First-principles data

compound  space group  case  functional  calculated ε(lowest unoccupied) − ε(highest occupied) [eV]
Sn2Ge2S3Se5  P3m1, No. 156  Bi atom occupying a Sn lattice site (Bi(Sn)) (next to 6 Se), 1/6 substitution  DFT (r2SCAN)  0.000